Computed values

monoclinic HfO2 (space group P21/c), N on O's site next to interstitial H, on the O site with 3 Hf neighbours at a mean 2.08 Å, net spin 0 μB at charge +2 and 1 μB at charge +1 by HISS (remark: a lower electronic state was found; one charge is never the lowest (negative U); such values missed their lab check) => E_em for electron capture at q = +2 (vertical, if radiative) 0.17 eV